{"compound": "LiTaF6 (lithium hexafluorotantalate)", "space_group": "P4_2/mcm, no. 132", "method": "HSE", "remark": "without LO-TO splitting", "highest zone-center phonon [cm⁻¹]": 698}
{"compound": "LiBa2AuAs2", "space_group": "P-6m2, no. 187", "method": "r²SCAN", "density of states within about 0.2 eV of the Fermi level [states/eV per atom]": 0.024, "shear modulus (Hill average) [GPa]": 31.56, "Young's modulus (Hill average) [GPa]": 77.55, "elastic constant C11 [GPa]": 101.5, "elastic constant C12 [GPa]": 30.77, "elastic constant C13 [GPa]": 24.43}
{"compound": "Sc2Co3Sn2", "space_group": "R3m", "method": "PET-OMat-S (machine-learned potential)", "remark": "without LO-TO splitting", "highest zone-center phonon [cm⁻¹]": 248}
{"compound": "BaRa2In3Si3H3", "space_group": "R3", "method": "PET-MAD-S 1.6 (machine-learned potential)", "remark": "without LO-TO splitting", "highest zone-center phonon [cm⁻¹]": 980}
{"compound": "Rb4IrO4", "space_group": "C2/m, no. 12", "method": "evGW0@r²SCAN", "computed band gap [eV]": 3.23}
{"compound": "H4MnO2F2", "space_group": "C2/m, no. 12", "system": "lattice fixed to that of H4CuO2F2", "method": "HSE", "onset of strong absorption (10 per μm) [eV]": 8.690, "reflectance at 589 nm [%]": 3.745, "refractive index at 589 nm": 1.480, "extinction coefficient at 589 nm": 0.000, "refractive index at 193 nm": 1.579, "extinction coefficient at 193 nm": 0.024}
{"compound": "ScVTa2O8", "space_group": "P2, no. 3", "system": "(001)-plane biaxial strain: +3%", "method": "SCAN+rVV10", "largest spin moment on one atom [μB]": 1.834}
{"compound": "Mg3Sc2O6", "space_group": "R3m, no. 160", "method": "r²SCAN+rVV10", "hole mass (harmonic mean over directions) [m_e]": 1.399}